When Fe2PdB2 in P4/mbm is calculated with WC, the DOS near EF (about ±0.4 eV) is 0.716 states/eV per atom, the degree of spin polarisation around EF is -29.50 % and the largest single-site spin moment (m_max) is 1.998 μB.